{"formula": "substitutional Ru on the Al site at the Al₃Sc(111)/Ti(0001) coincidence interface", "case": "1 solute per 0.87 nm², 1:4 surface unit cell match, twist angle 0°, Ti strain -1.6% and -1.6%", "xc": "r2SCAN meta-GGA", "remark": "not checked against measurements; an idealized interface, with no sites tried inside the Ti; the conductor would break within itself first", "free-surface segregation energy from a substitutional site in bulk Al3Sc (negative if bound) (solute on the Al3Sc fracture surface) [eV]": 0.39}
{"formula": "P substituted at Al sites of the Al₃Sc(111)/wurtzite AlN(000-1) coincidence interface, N-terminated on the AlN side", "case": "Γ = 1/1.16 atoms/nm², 4:13 interface supercell, twisted by 13.9°, AlN lattice strained 3.2% and 3.2%", "xc": "r2SCAN meta-GGA", "remark": "not checked against measurements; an idealized interface, with no sites tried inside the AlN; the fracture surfaces are metastable; the conductor would break within itself first", "free-surface segregation energy from a substitutional site in bulk Al3Sc (negative if bound) (solute on the Al3Sc fracture surface) [eV]": -2.04}